Q: What does HSE06 give for the (10-10) surface plane of La<sub>6</sub>RhSn<sub>2</sub> (P-62m) (7.3-Å-thick slab)?
A: The work function is 2.5 eV.

Task: estimate the TM result for W substituting for Sn in RuSn2 (I4/mcm) (6.25% W).
Answer: density of states within about 0.4 eV of the Fermi level 0.596 states/eV per atom

Q: What does r2SCAN give for Nb<sub>2</sub>VMo (F-43m)?
A: The lattice constant a is 6.368 Å.

Q: What does r2SCAN give for Rh<sub>3</sub>Ga<sub>2</sub>S<sub>2</sub> (R-3m)?
A: The formation energy is -0.5 eV/atom.

Task: estimate the r2SCAN result for the (110) surface plane of La<sub>2</sub>Ni (C2/m) (10.5-Å-thick slab).
Answer: work function 2.7 eV

Q: What does PBEsol give for TiW<sub>2</sub>Al<sub>5</sub> (P4/mmm)?
A: The density of states within about 0.4 eV of the Fermi level is 0.627 states/eV per atom.

Task: estimate the MACE-MPA-0 (machine-learned potential) result for the (100) surface plane of AuTlS<sub>2</sub> (P4/mbm) (11.1-Å-thick slab).
Answer: surface energy 0.1 J/m2

Q: What does r2SCAN-L give for Ti<sub>2</sub>Sn<sub>2</sub>SSe<sub>7</sub> (Cm)?
A: The density of states within about 0.4 eV of the Fermi level is 0.297 states/eV per atom.